Calculated properties

With r²SCAN, we obtain for BiHo₂O₃Tb [#12] a compression modulus of 109 GPa.
With r²SCAN, we obtain for Zr5Ir3H [P63/mcm] an average volume per atom of 17.2 Å3/atom.